PET-OMat-S (machine-learned potential) run on LaPtSiGe (space group Amm2) finished: volume per atom = 20.6 Å³ per atom
r2SCAN+rVV10 run on Sr₄CaS₅ (space group I4/mmm), (100) face, 8.4 Å film finished: surface energy = 1.02 J m⁻²
HSE run on TaRh5Ga4 (space group P4/mmm) finished: DOS within ~0.4 eV of E_F = 0.246 states/eV per atom
GGA-PBEsol run on Fe7Al4Ge6 (space group Im-3m) finished: DOS within ~0.4 eV of E_F = 0.602 states/eV per atom, spin polarization near E_F = -63.35 %, largest atomic spin magnetic moment = 1.604 μB
r2SCAN+SOC run on V₆RhGa (space group Pm3̄), neutral gallium vacancy defect (Va_{Ga}), 32-atom cell, from the pure elements finished: formation energy = 4.01 eV
r2SCAN+rVV10 run on CsFeGaF₆ (space group P312), neutral oxygen in an interstitial position (Oᵢ), 27-atom cell, from the pure elements (remark: doubtful: it includes the strain energy of another functional's geometry) finished: formation energy = -1.53 eV
GGA-PBEsol run on MgScNi (space group Cmcm), (001) face, 3.8 Å film finished: work function Φ = 3.60 eV
GGA-PBEsol run on HfZrAg₂, (110)-oriented film, about 7 Å thick, with Ti for the outermost Zr finished: mean nearest-neighbour distance = 2.797 Å, thickness between the outermost atoms = 4.892 Å, distance from a substituted site to the nearest host atom in the film = 2.726 Å
SCAN+rVV10 run on LiNbO3-type MgTiO3 (space group R3c), Br substituting for O, 1 in 24 finished: total spin moment per cell = 1 μB, largest atomic spin magnetic moment = 0.718 μB
r²SCAN run on CaRhGa3 (space group I4mm), (100) surface, 6.3 Å film finished: mean nearest-neighbour distance = 2.585 Å, geometric slab thickness excluding atomic radii = 4.458 Å, closest atom–atom distance = 2.417 Å
PET-OMat-S (machine-learned potential) run on Y₂FeGa₆ (space group Fm3̄m) finished: lowest optical phonon frequency at Γ (imaginary shown as negative) = 88.90 1/cm
HSE06+D3(BJ) run on Mo3VS5Se3 (space group P3m1), neutral Mo vacancy (site 1 of 3), 36-atom cell, from the pure elements (remark: doubtful: it includes the strain energy of another functional's geometry) finished: formation energy = 6.97 eV